Within r2SCAN, H<sub>6</sub>NaRh<sub>2</sub> [Fm-3m] is found to have a theoretical density of 4.92 g/cm3, an E<sub>coh</sub> of 2.99 eV per atom and a total DOS at the Fermi energy of 0.259 per eV per atom. Within r2SCAN, Na4Cu2S3 [C2/m] is found to have a theoretical density of 2.40 g/cm3, an energy relative to competing phases of 51 meV atom⁻¹ and an E<sub>coh</sub> of 3.24 eV per atom. Within r²SCAN+U, MnMo<sub>2</sub>O<sub>4</sub> [I4<sub>1</sub>/amd] is found to have a theoretical density of 5.87 g/cm3 and an energy relative to competing phases of -39 meV atom⁻¹. Within r²SCAN+U, CaYV2O6 [P21] is found to have a theoretical density of 4.93 g/cm3 and an energy relative to competing phases of -7 meV atom⁻¹. KPO2F2 [P21/m] was studied in PBE, where its theoretical density equals 2.14 g/cm3, its energy relative to competing phases equals -3 meV atom⁻¹ and its E<sub>coh</sub> equals 4.65 eV per atom. Within PBE, AuCu3-type YIn3 [Pm-3m] is found to have a theoretical density of 7.15 g/cm3, an energy relative to competing phases of -76 meV atom⁻¹, an E<sub>coh</sub> of 3.21 eV per atom and a total DOS at the Fermi energy of 0.58 per eV per atom. Ce2FeGa6 [Fm-3m] was studied in r2SCAN, where its theoretical density equals 7.22 g/cm3, its energy relative to competing phases equals 18 meV atom⁻¹, its E<sub>coh</sub> equals 3.83 eV per atom and its total DOS at the Fermi energy equals 0.50 per eV per atom. Within r²SCAN+rVV10, Al<sub>2</sub>BaSe<sub>4</sub> [P4/nbm] is found to have a theoretical density of 4.23 g/cm3, an energy relative to competing phases of -56 meV atom⁻¹ and an E<sub>coh</sub> of 4.45 eV per atom. Experiment gives Al2BaSe4 (P4/nnc) a density of 4.18 g/cm³ (directly measured density). Si2H5Cl2 [P1] was studied in r²SCAN+D4, where its theoretical density equals 1.31 g/cm3. Within r2SCAN, barium monoferrite [C2/c] is found to have a theoretical density of 4.76 g/cm3 and an E<sub>coh</sub> of 5.34 eV per atom. Experimentally, BaFe2O4 (hexagonal, P63/mmc) has a density of 4.78 g/cm³ (298 K, X-ray). Within PBE, A-type lanthanum(III) oxide is found to have a theoretical density of 6.50 g/cm3, an energy relative to competing phases of 24 meV atom⁻¹ and an E<sub>coh</sub> of 6.96 eV per atom. When La2O3 (P-3m1) is measured, the density is 6.51 g/cm³ (approximate) and the cohesive energy is 7.052 eV per atom (heats of formation). intermetallic Sm2Mg3Cd [P-3m1] was studied in r2SCAN, where its theoretical density equals 5.20 g/cm3, its energy relative to competing phases equals 24 meV atom⁻¹ and its total DOS at the Fermi energy equals 0.75 per eV per atom. Ca5Mn2Sn2Te3 [I4/mmm] was studied in r2SCAN, where its theoretical density equals 4.44 g/cm3, its energy relative to competing phases equals 15 meV atom⁻¹ and its E<sub>coh</sub> equals 3.74 eV per atom. Within r²SCAN+rVV10, tin tetrafluoride [Ccce] is found to have a theoretical density of 5.58 g/cm3 and an E<sub>coh</sub> of 4.02 eV per atom. As measured, SnF4 (I4/mmm) has a cohesive energy of 3.69 eV per atom (heats of formation). As measured, SnF4 (tetragonal, I4/mmm) has a density of 4.78 g/cm³ (298 K). Ca<sub>2</sub>MoO<sub>6</sub>Ta [P2<sub>1</sub>/c] was studied in r2SCAN, where its theoretical density equals 6.19 g/cm3, its energy relative to competing phases equals 33 meV atom⁻¹ and its E<sub>coh</sub> equals 6.45 eV per atom. Cs2Bi2MnS5 [Pnma] was studied in r²SCAN+rVV10, where its theoretical density equals 5.01 g/cm3, its energy relative to competing phases equals 1 meV atom⁻¹ and its E<sub>coh</sub> equals 3.54 eV per atom. Within r²SCAN+U+rVV10, Mn<sub>2</sub>O<sub>4</sub>Sr [P-1] is found to have a theoretical density of 4.70 g/cm3 and an energy relative to competing phases of 28 meV atom⁻¹. LaAuO2 [Pnnm] was studied in r2SCAN, where its theoretical density equals 8.94 g/cm3, its energy relative to competing phases equals 189 meV atom⁻¹ and its E<sub>coh</sub> equals 5.50 eV per atom. Within r²SCAN+rVV10, NOTe<sub>2</sub>Th<sub>2</sub> [Immm] is found to have a theoretical density of 8.88 g/cm3, an energy relative to competing phases of 39 meV atom⁻¹ and an E<sub>coh</sub> of 6.56 eV per atom. InOsPt<sub>4</sub>Si [P4/mmm] was studied in r2SCAN, where its theoretical density equals 16.78 g/cm3, its E<sub>coh</sub> equals 5.66 eV per atom and its total DOS at the Fermi energy equals 0.55 per eV per atom. Al<sub>8</sub>Ni<sub>4</sub>Zr [R-3m] was studied in r2SCAN, where its theoretical density equals 4.47 g/cm3, its energy relative to competing phases equals 159 meV atom⁻¹, its E<sub>coh</sub> equals 4.55 eV per atom and its total DOS at the Fermi energy equals 0.44 per eV per atom. CsF<sub>6</sub>NaZr [F-43m] was studied in r2SCAN, where its theoretical density equals 3.55 g/cm3, its energy relative to competing phases equals 34 meV atom⁻¹ and its E<sub>coh</sub> equals 5.05 eV per atom. BaLi<sub>2</sub>O<sub>8</sub>W<sub>2</sub> [P-3] was studied in r2SCAN, where its theoretical density equals 4.76 g/cm3, its energy relative to competing phases equals 44 meV atom⁻¹ and its E<sub>coh</sub> equals 5.96 eV per atom. Cl<sub>3</sub>F<sub>3</sub>Mo<sub>2</sub> [Cmcm] was studied in r²SCAN+rVV10, where its theoretical density equals 3.79 g/cm3, its energy relative to competing phases equals 30 meV atom⁻¹ and its E<sub>coh</sub> equals 4.24 eV per atom.